Simulation summary

NaNdO₂ (space group I4₁/amd, No. 141) by HSE (remark: 4f levels left out) → theoretical VBM–CBM gap 4.95 eV
BaCu₂Zn₃ (space group Cmcm, No. 63) by r²SCAN+rVV10 → average volume per atom 18.2 Å³ per atom